DFT results

Q: What does r2SCAN+rVV10 give for the reaction SiH4(g) → SiH3* + H* (dissociative adsorption; SiH3 goes to the As atom and H to the Ga atom) at two top atoms that face each other across a trough (bare Ga and bare As) on bare GaAs(110) (surface cell area 1.35 nm²)?
A: The length of the new Si-As bond in the product is 2.36 Å and the length of the new H-Ga bond in the product is 1.56 Å.